compound  system  method  remark  result
unsupported (111) nanosheet comprising 5 cationic layers of orthorhombic Pca21-Hf0.5Zr0.5O2  c-axis polarization, alternating hafnium and zirconium planes, uptake of 4 H2O per face, negative face gaining 1 H⁺ from the positive face, both per 45 Å² cell  r2SCAN+rVV10  not checked against measurements  avg. O bond length (O CN = 3, negative polar face) 2.12 angstrom; average Bader charge of O bonded to 3 cations at the negative polar face -1.32 e; avg. O bond length (O CN = 4, negative polar face) 2.17 angstrom; average Bader charge of O bonded to 4 cations at the negative polar face -1.34 e; avg. OH–cation bond length (OH bound to 1 cation, negative polar face) 2.19 angstrom; average Bader charge of OH coordinated to 1 cation on the negatively polarized surface -0.69 e
a free-standing (001) film of 4 cation layers cut from polar orthorhombic (Pca21) ZrO2  polar axis c, with 2 H2O taken up on each face and 1 × (H⁺ taken off on the positive face and H⁺ added on the negative face) per 27 Å² cell  r2SCAN+rVV10  not checked against measurements  avg. O bond length (O CN = 3, negative polar face) 2.11 angstrom; average Bader charge of O bonded to 3 cations at the negative polar face -1.32 e; avg. O bond length (O CN = 4, negative polar face) 2.20 angstrom; average Bader charge of O bonded to 4 cations at the negative polar face -1.35 e; avg. OH–cation bond length (OH bound to 1 cation, negative polar face) 2.16 angstrom; average Bader charge of OH coordinated to 1 cation on the negatively polarized surface -0.70 e
a free-standing (111) film of 5 cation layers cut from cubic (Fm-3m) HfO2  with 2 H2O taken up on each face per 44 Å² cell  r2SCAN+rVV10  not checked against measurements; the film left that phase as it relaxed, and what it became depends on the search  mean d(M–O_3c) at the surface 2.12 angstrom; average Bader charge of 3-fold coordinated surface O -1.32 e; mean d(M–O_4c) at the surface 2.25 angstrom; average Bader charge of 4-fold coordinated surface O -1.35 e; mean metal–ligand bond length of surface OH species attached to 1 metal centre 1.99 angstrom; ⟨q_Bader⟩ of μ_1-OH at the surface -0.65 e